{"formula": "dissociation of TaOF3 into TaF3 and O in the gas phase", "xc": "PBE0-D3(BJ)//ωB97X-D3(BJ)", "remark": "not checked against measurements", "bond dissociation energy (BDE) at 0 K [eV]": 7.90}
{"formula": "scandium trialuminide", "sg": "Pm-3m, cubic", "case": "free-standing 1.31 nm diameter [111] nanowire, 56 atoms per unit cell, composition Al42Sc14, T = 300 K, transport along the wire axis", "xc": "RPBE on rescaled r2SCAN geometries", "remark": "not checked against measurements", "ballistic Landauer conductance at μ − EF = -0.2 eV [G₀]": 4.36, "ballistic Landauer conductance at μ − EF = -0.1 eV [G₀]": 4.44, "ballistic Landauer conductance at μ − EF = +0.1 eV [G₀]": 3.11, "ballistic Landauer conductance at μ − EF = +0.2 eV [G₀]": 2.17}
{"formula": "isolated system of one neutral cesium atom and one neutral lead atom", "case": "lowest electronic state identified", "xc": "scalar-relativistic r2SCAN", "splitting between the two lowest-energy electron configurations found (R = 2.4 Å) [eV]": 0.41, "splitting between the two lowest-energy electron configurations found (R = 2.6 Å) [eV]": 0.13, "splitting between the two lowest-energy electron configurations found (R = 2.8 Å) [eV]": 0.58, "splitting between the two lowest-energy electron configurations found (R = 3 Å) [eV]": 0.92}
{"formula": "MgCp2 adsorbed on hydroxylated bixbyite Y2O3(111), with 3.1 bridging OH per nm²", "case": "molecular adsorbate, areal density 0.52 nm⁻²", "xc": "r2SCAN+rVV10", "remark": "partly dissociated, with a bond stretched by over 18%", "substrate deformation energy E_def,sub [eV]": 0.68, "deformation energy of the adsorbate [eV]": 1.93, "interaction energy of the strained adsorbate and surface in the distortion/interaction analysis [eV]": -4.45, "nonlocal dispersion contribution to the adsorption energy [eV]": -0.61}
{"formula": "Si2N2O", "sg": "Cmc21", "case": "P on Si's site, charge 0, spin 1/2, about C1 symmetry, nucleus: O with 2 Si at 1.61 Å, 3.82 Å from the atom with the most spin", "xc": "r2SCAN on HSE06 geometries", "remark": "this charge is never the stable one", "¹⁷O quadrupole coupling constant [MHz]": -4.96, "Voronoi atomic spin population ρ [electrons]": 0.007}
{"formula": "PSG with a 1:8 P:Si atomic ratio (modeled as Si32P4O74)", "case": "one Xe atom, closest guest–host pair Xe···O at 2.79 Å, in one cell's bottleneck, bounded by a ring of 9 Si, 1 P and 10 O and centred 2.3 Å from the nearest atom of the glass without the guest", "xc": "r2SCAN+rVV10", "remark": "not checked against measurements; the glass is a bond-switching model", "ETS − E_gas for permeation (TS: highest point of the easiest path through the glass, gas: free-gas reference state) [eV]": 2.33, "migration barrier from the lowest-energy site to the highest saddle point on the most favorable path through the glass [eV]": 2.63, "ZPE correction to the permeation barrier [eV]": 0.02}
{"formula": "the reaction Ta(N(CH3)2)4N* → Ta(N(CH3)2)4* + N* on N-terminated ε-TaN(10-11)", "xc": "r2SCAN+rVV10//rev-vdW-DF2", "remark": "the same calculation in rev-vdW-DF2 missed its lab check; the saddle has no imaginary mode on a rigid slab; the barrier may be too low, as DFT didn't follow the whole path", "activation barrier relative to the adsorbed reactant [eV]": 1.52}
{"formula": "interstitial Na in amorphous Ti42C17N41", "case": "initial guess: largest voids, structure relaxed, mean across sites", "xc": "RPBE on r2SCAN geometries", "remark": "not checked against measurements; a learned potential made the glass", "solution energy relative to bulk Na [eV]": 0.17}
{"formula": "atomic O adsorbed on clean Ru(0001)", "case": "0.99 adsorbates per nm²", "xc": "vdW-DF2", "length of the shortest adsorbate-to-surface O-Ru bond [angstrom]": 2.04}
{"formula": "shorted capacitor of wurtzite Al0.67Sc0.33N (0001) on Ti-ended TiN(111) and under Al(111)", "case": "8 cation planes thick, ordered alloy with zigzag chains of the rarer cation, rock-salt TiN and fcc Al strained to fit the film, abrupt single-domain model, polarized away from the top interface", "xc": "LDA on r2SCAN+rVV10 geometries", "remark": "the same calculation in HSE06 missed its lab check; the bottom electrode is strained by up to 5.6%; an electrode reconstructed", "Schottky barrier for electrons ΦBn (P away from the contact) [eV]": 0.84, "φBn at the interface where P points from the film into the electrode [eV]": 1.47, "hole barrier Φh at the interface with negative bound polarization charge [eV]": 2.08, "hole SBH at the interface on the head side of the polarization vector [eV]": 1.44}
{"formula": "H abstraction from NH3* forming NH2* and H* on Ir(111) functionalized with 1.9 acac per nm²", "case": "1.61 nm² cell, acac: acetylacetonate", "xc": "RPBE//rev-vdW-DF2", "activation barrier relative to the adsorbed reactant [eV]": 1.35, "reverse barrier referenced to the products adsorbed separately [eV]": 0.95}
{"formula": "the reaction MoOCl4(g) + 3 H2(g) → Mo(s) + 4 HCl(g) + H2O(g)", "xc": "rev-vdW-DF2", "remark": "this method missed its lab check, putting depositions too far uphill", "reaction energy (electronic) [eV]": 0.80, "Gibbs free energy of reaction at 200 °C and 1 bar partial pressure of each gas [eV]": 0.15, "Gibbs free energy of reaction at 300 °C and 1 bar partial pressure of each gas [eV]": -0.02, "Gibbs free energy of reaction at 400 °C and 1 bar partial pressure of each gas [eV]": -0.19}
{"formula": "gas-phase fragmentation [Ru(CO)3(PH3)]⁺ → [Ru(CO)2(PH3)]⁺ + CO", "xc": "ωB97M-V//ωB97X-D3(BJ)", "remark": "not checked against measurements; far from the other functionals", "energy of dissociation at 0 K [eV]": 1.60}
{"formula": "the gas-phase ligand exchange GeCl4 + SiH2I2 → GeCl3I + SiH2ClI", "xc": "PW6B95-D3(BJ)//ωB97X-D3(BJ)", "remark": "not checked against measurements", "enthalpy change from reactants to products at 298 K [kJ mol⁻¹]": -22.4}
{"formula": "Mo(CO)6 adsorbed on bare α-MoO3(010)", "case": "coverage 0.77 per nm², intact", "xc": "r2SCAN+rVV10", "shortest nonbonded distance from O of the adsorbed species to Mo of the substrate surface [angstrom]": 3.63, "largest Δd(Mo-C) on adsorption [angstrom]": -0.017}
{"formula": "Ru3LuB2", "sg": "P6/mmm, hexagonal", "case": "r2SCAN-relaxed structure", "xc": "HSE06 + Boltzmann transport with a constant mean free path", "remark": "the same calculation in r2SCAN missed its lab check", "295 K ordinary Hall coeff. (low field, B along a, − for electrons, + for holes) [×10⁻¹⁰ m³/C]": 0.943, "weak-field ordinary Hall constant at 295 K for a c-axis field (positive if hole-like) [×10⁻¹⁰ m³/C]": 2.16, "ordinary Hall effect (OHE) coefficient averaged over orientations at 295 K (weak field, negative for electrons) [×10⁻¹⁰ m³/C]": 1.35}
{"formula": "conversion of Si(CH3)3(OSiH3) and NH3 to Si(CH3)3(NH2) and SiH3(OH) in an aqueous medium", "case": "in pure water, 1 M undissociated molecules, continuum solvation only", "xc": "LC-ωPBE-D3(BJ)/SMD//B3LYP-D4", "remark": "checked against only a few measurements", "ΔrG(25 °C) [kJ mol⁻¹]": 59.7}
{"formula": "tetragonal (P42/nmc) ZrO2 with Y on 6.25% of the cation sites and compensating vacancies on 1.56% of the O sites, with the dopants filling adjacent cation planes in turn, normal to the polar phase's c axis", "case": "stress-free, Zr30Y2O63 cell", "xc": "DFT-HSE06", "average high-frequency dielectric constant ε∞": 4.67}
{"formula": "an O vacancy in amorphous In-Ga oxide (In:Ga = 1:2)", "case": "180-atom sample no. 4, Fermi level at the conduction band minimum, against ½O2", "xc": "DFT-HSE06", "remark": "a learned potential made the glass; not checked against measurements", "formation energy of the energetically most favourable site, charge 0 [eV]": 2.72}
{"formula": "polar orthorhombic (Pca21) Hf0.5Zr0.5O2 with Ce on 18.8% of the cation sites", "case": "stress-free, one quasi-random Hf13Zr13Ce6O64 cell, lowest unconstrained path found for polarization reversal in 32 formula units", "xc": "r2SCAN+rVV10", "remark": "not checked against measurements", "transition-state energy for polarization switching, relative to the initial polar state [meV per formula unit]": 19.5}
{"formula": "a-InGaZnO4 surface, OH coverage 6.9 nm⁻²", "case": "reaction O-BCl2* + H2O → O-BCl(OH)* + HCl (co-reactant's ligand exchange; following O-H* + BCl3 → O-BCl2* + HCl; the grafted B is bonded to one O and one OH of the surface), surface supercell of 1.16 nm²", "xc": "r2SCAN+rVV10", "remark": "one patch of a glass that a learned potential made; the saddle covers only part of the step; the saddle may be that of another motion", "zero-point energy correction to the activation energy from the adsorbed state [eV]": -0.03, "ZPE(TS) − ZPE(separated reactants) [eV]": 0.09}
{"formula": "hydroxylated m-ZrO2(-111) at a bridging OH coverage of 4.5 nm⁻²", "case": "C atom (bonded to H and 2 C) of intact adsorbed acetylacetone (enol), adsorbate coverage of 0.75 per nm²", "xc": "HSE06 ΔSCF on r2SCAN+rVV10 geometries", "remark": "not checked against measurements; at best metastable, as a reacted form is lower; a bond of the surface opens", "shift in carbon 1s binding energy from that of carbon bonded to hydrogen and 2 carbon atoms in acetylacetone vapour [eV]": -0.87}
{"formula": "fluorinated anatase TiO2(101) with an F coverage of 10.3 nm⁻²", "case": "reaction Ti* + 4 F* + HCl(g) → Ti vacancy + TiF3Cl(g) + HF(g) at a top Ti atom (originally bonded to 4 O and 2 F), cell area 1.16 nm²", "xc": "HSE06-D3(BJ)//r2SCAN+rVV10", "remark": "r2SCAN+rVV10 missed its lab check on which materials etch", "overall reaction energy per removed atom [eV]": 3.81}
{"formula": "an O vacancy in amorphous Ga-Zn oxide (Ga:Zn = 5:1)", "case": "174-atom sample no. 2", "xc": "DFT-HSE06", "remark": "a learned potential made the glass; not checked against measurements", "Em (long-range, from the deepest site), q = +2 [eV]": 1.76}